DFT results

Formula & Method & Remark & Δ$_{r}$H(298 K) [kJ mol⁻¹] \\
\hline
gas-phase reaction Al(CH3CH(CH2)CH3)2F → AlF + CH3CH(CH3)CH2CH2CH(CH3)CH3 & r2SCAN-D4//PBE0-D3(BJ) & not checked against measurements & 102.2 \\